Crystal & Space group & Theory & Remark & ΔH$_{mix}$ relative to Ti$_4$Ru (R-3m) and Nb$_4$Ru (R-3m) [meV atom⁻¹] \\
\hline
RuNb$_2$Ti$_2$ & R-3m, No. 166 & WC & doubtful: it includes the strain energy of another functional's geometry & 46.71 \\